Simulation summary

| Crystal | Space group | System | Theory | Remark | Result |
|---|---|---|---|---|---|
| Nb6MoRu | Pm-3 | - | GGA-PBEsol | - | density of states within about 0.4 eV of the Fermi energy 0.981 states/eV per atom |
| Pt2Si3 | P63/mmc | Fe substituting for Si (6-fold site), 16.7% Fe | HSE12s | - | density of states within about 0.4 eV of the Fermi energy 0.284 states/eV per atom; spin polarization near E_F 2.20 %; total spin magnetic moment of the cell 3.679 μ_B; maximum site-projected spin moment 3.876 μ_B |
| Pd4In3 | R-3 | Al substituting for In, 1 in 12 | HSE | - | density of states within about 0.4 eV of the Fermi energy 0.289 states/eV per atom |
| hexagonal CaPtAs | P-6m2 | - | HISS | doubtful | density of states within about 0.4 eV of the Fermi energy 0.303 states/eV per atom |
| triclinic TaNbC2 | P-1 | V_C^0 center (site 1 of 5), supercell of 32 atoms | GGA-PBEsol | - | density of states within about 0.4 eV of the Fermi energy 0.352 states/eV per atom |
| tetragonal Ag5Al4 | I4/mmm | V_Ag^0 center (next to 6 Ag and 6 Al), supercell of 27 atoms | HSE | - | density of states within about 0.4 eV of the Fermi energy 0.297 states/eV per atom |
| orthorhombic Fe6B2Si | Immm | V_Fe^0 center (3-fold site), supercell of 36 atoms | LDA | - | density of states within about 0.4 eV of the Fermi energy 1.069 states/eV per atom; spin polarization near E_F -12.00 %; total spin magnetic moment of the cell 28.8 μ_B; maximum site-projected spin moment 1.665 μ_B |
| tetragonal CaLaRh2 | P4/mmm | Rh_La^0 center, supercell of 32 atoms | r²SCAN | - | density of states within about 0.4 eV of the Fermi energy 0.547 states/eV per atom |